1. amorphous HfO2 with 6.7 F per nm², reaction Ru(tmm)(CO)3 → Ru(tmm)(CO)2* + CO (Ru(tmm)(CO)3 = tricarbonyl(trimethylenemethane)ruthenium) at a full inhibitor layer of aniline (bound by aniline → aniline*; 3.3 per nm²), 1.19 nm² cell: r²SCAN+rVV10 (remark: not checked against measurements; one patch of a glass that a learned potential made; the slab has a lower form) reaction energy to the adsorbed products, relative to the separated reactants 1.34 eV, overall reaction energy, separated reactants to separated products 1.50 eV